DFT results

With r2SCAN, we obtain for a phosphorus atom occupying an oxygen lattice site (site 1 of 2) in La3YO6 [R-3, #148] (1 in 24) a net spin moment of the cell of 1 μB and a largest spin moment on one atom of 0.527 μB.
With PBEsol, we obtain for Pb substituting for Mg in Mg3Ru3Ga2B [P31m] (1 in 9) a substitution energy of 1.5 eV.
With PET-OMat-S (machine-learned potential), we obtain for Pt7Ni2 [P-31m, #162] a formation energy of 0.0 eV per atom.
Calculations on the (110) surface of Zr6C3O2 [C2/m] (14.1 Å film) with BEEF-vdW yield a density of states within about 0.2 eV of the Fermi level of 0.472 states/eV per atom.
With rVV10, we obtain for a sheet of Y2CBr2 [R-3m, #166] (1 layer) a theoretical band gap of 0.9 eV.
With r2SCAN, we obtain for a (010)-oriented Sc6ZnAl5 surface [Cmmm, #65] (14.2 Å film) a theoretical band gap of 0.0 eV.
With r2SCAN, we obtain for a neutral bismuth monovacancy in Ti2MoBi [P4/mmm, #123] (32-atom cell, from the pure elements) a formation energy of 1.1 eV.
With MACE-MPA-0 (machine-learned potential), we obtain for a neutral palladium monovacancy in Ti3CoPd2 [P4/mmm, #123] (24-atom cell, from the pure elements) a formation energy of 2.4 eV.
With HSE06, we obtain for a (100)-oriented In4AlP2Sb3 surface [C2, #5] (19.5 Å film) a theoretical band gap of 1.4 eV.
With r2SCAN, we obtain for a neutral germanium monovacancy (site 9 of 10) in SnGe5 [P1, #1] (36-atom cell) a mean outward shift of the defect site's first shell of neighbours of -0.408 Å and a largest shift of a host atom of 0.475 Å.
Calculations on a neutral magnesium-on-sulfur antisite defect in kononovite (NaMgSO4F) (32-atom cell) with WC yield a net spin moment of the cell of 2 μB and a largest spin moment on one atom of 0.388 μB.
With mBEEF, we obtain for a lead atom occupying a silicon lattice site in Heusler MnFe2Si (1 in 8) (remark: doubtful: the run may have ended in a false, metastable or unconverged electronic or spin state) a density of states within about 0.4 eV of the Fermi level of 1.026 states/eV per atom, a spin polarisation near the Fermi level of -23.87 %, a net spin moment of the cell of 45.4 μB and a largest spin moment on one atom of 2.680 μB.
Calculations on CuNiAl3 [Cmcm, #63] with rev-vdW-DF2 yield a theoretical band gap of 0.0 eV.
Calculations on ZrPd2Cu [I4/mmm, #139] with PET-MAD-S 1.6 (machine-learned potential) yield a formation energy of -0.6 eV per atom.
With r2SCAN+rVV10, we obtain for the (010) surface of Co2V2O7 [C2/m] (4.2 Å film) an electron affinity of 4.5 eV.
With HSEsol, we obtain for a (110)-oriented La3AgO6 surface [P2/m, #10] (6.4 Å film) an ionization energy of 6.3 eV.